First-principles data

| Crystal | Case | Method | Remark | Result |
|---|---|---|---|---|
| one zinc atom incorporated on the ruthenium sublattice of RuAl at 1.3 Å below the aluminum-terminated (100) face | - | r2SCAN+rVV10 on rescaled rev-vdW-DF2 geometries | the same calculation in rev-vdW-DF2 missed its lab check on pure metals | substitution energy E_sub (Zn on the Ru site, elemental solid reference states) 1.25 eV; impurity segregation energy, E(this site) − E(same site type 4.3 Å deep) 0.96 eV |
| Ti_Si in RhSi(011) (MnP type, Si termination, depth 1.4 Å) | lattice constants ordered b < a < c | rev-vdW-DF2 | this method missed its lab check on pure metals | substitution energy E_sub (Ti on the Si site, elemental solid reference states) 0.97 eV; impurity segregation energy, E(this site) − E(same site type 4.2 Å deep) -0.08 eV |
| Sn-for-W substitution in amorphous W2N | average over sites | RPBE on r2SCAN geometries | not checked against measurements; a learned potential made the glass | substitution energy relative to bulk Sn and bulk W 0.97 eV |
| substitutional Ge at a site 4.6 Å below the Mo(100) surface | - | rev-vdW-DF2 | this method missed its lab check on pure metals | substitution energy E_sub (Ge on the Mo site, elemental solid reference states) 0.43 eV |
| F in place of one Cu atom 4.1 Å below the Cu(111) surface | - | r2SCAN+rVV10 on rescaled rev-vdW-DF2 geometries | the same calculation in rev-vdW-DF2 missed its lab check on pure metals | substitution energy ΔE_sub (F source: HF gas minus 0.5 H2, Cu sink: solid Cu) 1.84 eV |
| Ag-substituted NiAl(110) (one Al replaced in the terminating Al/Ni plane) | - | RPBE on rescaled rev-vdW-DF2 geometries | the same calculation in rev-vdW-DF2 missed its lab check on pure metals | substitution energy E_sub (Ag on the Al site, elemental solid reference states) 1.15 eV; impurity segregation energy, E(this site) − E(same site type 4.2 Å deep) -0.54 eV |
| Mg_Si in NiSi(111) (Ni/Si-terminated, site depth 0.3 Å) | lattice constants ordered b < a < c | rev-vdW-DF2 | this method missed its lab check on pure metals | substitution energy E_sub (Mg on the Si site, elemental solid reference states) -0.11 eV; impurity segregation energy, E(this site) − E(same site type 4.9 Å deep) -0.74 eV |
| one N solute atom at a substitutional site 2.0 Å under the FM Ni(111) surface | nitrogen relaxes away from the ideal site | rev-vdW-DF2 | this method missed its lab check on pure metals | formation energy of substitutional N on the Ni site relative to NH3(g) − 3/2 H2(g) and ferromagnetic Ni(s) 2.12 eV; impurity segregation energy, E(this site) − E(same site type 4.0 Å deep) -0.49 eV |
| B_Ti defect at a depth of 1.3 Å in Si-terminated C49-TiSi2(021) | axes a < c < b, B relaxes off the site | BEEF-vdW on rescaled rev-vdW-DF2 geometries | the same calculation in rev-vdW-DF2 missed its lab check on pure metals; the real surface would probably be partly covered by its own adatoms; a host atom moved far off its site; metastable, as a structure with a displaced host atom lies lower | formation energy of substitutional B at the Ti site relative to BH3(g) − 3/2 H2(g) and Ti(s) 2.43 eV |
| Si-terminated NiSi2(111) with one Si atom in the surface plane replaced by Sb | - | r2SCAN+rVV10 on rescaled rev-vdW-DF2 geometries | the same calculation in rev-vdW-DF2 missed its lab check on pure metals | formation energy of substitutional Sb at the Si site relative to SbH3(g) − 3/2 H2(g) and Si(s) -1.78 eV; impurity segregation energy, E(this site) − E(same site type 4.6 Å deep) -2.52 eV |
| substitutional P at a site 2.3 Å below the Pd(111) surface | phosphorus relaxes away from the ideal site | BEEF-vdW on rescaled rev-vdW-DF2 geometries | the same calculation in rev-vdW-DF2 missed its lab check on pure metals | formation energy of substitutional P at the Pd site relative to PH3(g) − 3/2 H2(g) and Pd(s) -1.37 eV; impurity segregation energy, E(this site) − E(same site type 4.5 Å deep) -0.29 eV |
| Ge in place of one Ir atom 2.2 Å below the Ir(111) surface | - | RPBE on rescaled rev-vdW-DF2 geometries | the same calculation in rev-vdW-DF2 missed its lab check on pure metals | substitution energy E_sub (Ge on the Ir site, elemental solid reference states) 0.26 eV; impurity segregation energy, E(this site) − E(same site type 4.4 Å deep) -0.33 eV |